Calculated properties

TaTe$_{2}$H (R3m, rhombohedral) was studied in MS-PBEl, where its CBM effective mass equals 0.42 m_0. Within DFT-r2SCAN, ordered CdIn$_{0.5}$Al$_{1.5}$O$_{4}$ (R$\bar{3}$m, rhombohedral) is found to have a CBM effective mass of 0.29 m_0. La$_{3}$O$_{4}$Br (P4/mmm, tetragonal) was studied in SG4, where its CBM effective mass equals 0.49 m_0. Within DFT-PBEsol, NaLiMg2I6 (Cm) is found to have a CBM effective mass of 0.29 m_0. Sn6SiS8 (F-43m) was studied in DFT (LDA), where its CBM effective mass equals 0.38 m_0. Within HSE06+D3(BJ), LiYTe$_{2}$ (R3m, rhombohedral) (remark: doubtful) is found to have a CBM effective mass of 2.42 m_0. Within r2SCAN+SOC, Cd$_{5}$ZnSe$_{2}$Te$_{4}$ (P3m1, trigonal) is found to have a CBM effective mass of 0.09 m_0. KAg$_{3}$TiSe$_{4}$ (P$\bar{4}$3m, cubic) was studied in r2SCAN+D3(BJ)-ATM (remark: doubtful), where its CBM effective mass equals 0.68 m_0. Within TASK, CaMg2BiAs (P3m1) is found to have a CBM effective mass of 0.43 m_0. Hf$_{2}$TeSe$_{4}$S$_{2}$ (C2, monoclinic) was studied in r2SCAN+rVV10 (remark: doubtful), where its CBM effective mass equals 1.08 m_0. Within DFT-r2SCAN, GaTaO$_{4}$ (gallium tantalate) (F$\bar{4}$3m, cubic) is found to have a CBM effective mass of 0.74 m_0. Within DFT (LDA), ordered Ga$_{0.8}$Al$_{0.2}$Sb (I$\bar{4}$, tetragonal) is found to have a CBM effective mass of 0.02 m_0. HgBeZnTe$_{3}$ (P3m1, trigonal) was studied in HSE12s, where its CBM effective mass equals 0.11 m_0. Within DFT-PBEsol, Tl$_{3}$In$_{2}$I$_{5}$ (C2/m, monoclinic) (remark: doubtful) is found to have a CBM effective mass of 0.26 m_0. Within EV93, KSnF$_{3}$ (potassium trifluorostannate(II)) (P2$_{1}$/m, monoclinic) is found to have a CBM effective mass of 0.87 m_0. Within DFT-PBEsol, MgY$_{2}$HfO$_{6}$ (R$\bar{3}$, rhombohedral) is found to have a CBM effective mass of 0.61 m_0. ordered BaW$_{0.5}$Mo$_{0.5}$O$_{4}$ (I$\bar{4}$, tetragonal) was studied in vdW-DF-cx+U (remark: doubtful), where its CBM effective mass equals 1.93 m_0. ordered PTeSe$_{0.5}$S$_{0.5}$ (P$\bar{1}$, triclinic) was studied in rev-vdW-DF2, where its CBM effective mass equals 0.41 m_0. Within DFT-PBEsol, Hg$_{2}$SiSe$_{2}$S$_{2}$ (P1, triclinic) is found to have a CBM effective mass of 0.15 m_0. Mg2Cd2ZnSe5 (I-4m2) was studied in DFT (LDA), where its CBM effective mass equals 0.10 m_0. CaB2ZrO6 (R-3c) was studied in DFT-r2SCAN, where its CBM effective mass equals 2.09 m_0. ordered NaInSi$_{0.5}$Ge$_{1.5}$O$_{6}$ (P1, triclinic) was studied in DFT-PBEsol, where its CBM effective mass equals 0.34 m_0. PbAl$_{2}$S$_{4}$ (I422, tetragonal) was studied in optB88-vdW, where its CBM effective mass equals 0.31 m_0. Within mBEEF, Fr$_{5}$HF$_{4}$ (I4/m, tetragonal) is found to have a CBM effective mass of 0.63 m_0.